DFT results

We ran r²SCAN+rVV10 on the etch step (*O)3SiF + HF(g) + HF(g) → (*O)2SiF2 + *OH + HF(g) (HF breaking the Si-O back bond, with a second HF as the proton's relay) on amorphous SiO2 surface bearing 4.1 OH per square nanometre (bonded neighbors of one Si in the initial state: F (1.59 Å), O (1.60 Å), O (1.62 Å), O (1.63 Å), lateral cell area 1.45 nm²) (remark: this method missed its lab check on barriers; a higher saddle may lie on the way; one patch of a glass that a learned potential made; one site of one small amorphous model; the reference surface relaxed to a lower form; the surface is metastable, as it has a lower form) and found that its activation energy Ea, referenced to the adsorbed state is 1.06 eV, its energy of the TS referenced to the separated reactants is -0.16 eV and its reverse activation barrier relative to the adsorbed products is 1.45 eV.